Au2Bi5Ca4 (space group P2/m) | r2SCAN+rVV10 | principal component of the electric field gradient at the gold site: 30.5 ×10²¹ V/m² | EFG asymmetry parameter η at the Au site: 0.59 | absolute value of eQV_zz/h at the gold nucleus: 403 MHz | highest NQR transition frequency for Au: 213 MHz
B2Pt2Rh3 (space group C2/m) | r2SCAN | principal component of the electric field gradient at the platinum site: -6.49 ×10²¹ V/m² | EFG asymmetry parameter η at the Pt site: 0.28